HoRh (110)/CdF$_2$ (110), lattice match 2 | r2SCAN+rVV10 (remark: this method failed a lab check: work of separation) | work of separation: 2.56 J m⁻²
Cmcm CaAg(001) on Fm-3m NaCl(100) | r2SCAN+rVV10 | closest atomic contact across the interface: 2.96 Å | potential step due to the interface dipole: 1.26 eV
GaAs (110) grown on IrP$_3$ (110) | r2SCAN+rVV10 with HSE06 band edges | valence band offset (film relative to the substrate): -0.904 eV | conduction band offset (film relative to the substrate): -0.293 eV
Y2HTe (P63mc) | r2SCAN+rVV10 | mass of Mg taken up in step 1 relative to initial sample mass: 4.0 %
TiSi$_2$ (001) [Fddd]/CaO (100) | r2SCAN+rVV10 | closest atomic contact across the interface: 2.01 Å | potential step due to the interface dipole: 2.38 eV
hafnium nickel aluminum antimonide Hf$_6$NiAlSb (P$\bar{6}$2c) | DFT-r2SCAN | total magnetic moment per atom: 0.00 μB per atom
Ir (001)/ThO$_2$ (110) (fluorite type) interface | r2SCAN+rVV10 with HSE06 band edges | φ$_{Bn}$: 3.41 eV
Cmcm Sr2Ta2O7(010) on Pm-3m SrTiO3(110) | r2SCAN+rVV10 with HSE06 band edges | valence band offset (film relative to the substrate): -0.747 eV | conduction band offset (film relative to the substrate): 0.275 eV
In$_2$AsP (110)–C$_{49}$-TiSi$_2$ interface | DFT-r2SCAN | interfacial energy: 0.433 J m⁻²
TeO$_2$/PtO$_2$ vdW heterojunction | r2SCAN+rVV10 with HSE06 band edges (remark: this method failed a lab check: barrier for holes) | valence band offset (bottom layer relative to the top layer): -1.54 eV
InNbO$_4$ (110)/Y$_2$O$_3$ (110) | r2SCAN+rVV10 | work of separation: 2.59 J m⁻² | closest atomic contact across the interface: 1.99 Å | potential step due to the interface dipole: 1.76 eV
SrMg (100)/SrS (100) | r2SCAN+rVV10 | closest atomic contact across the interface: 2.56 Å | potential step due to the interface dipole: 1.21 eV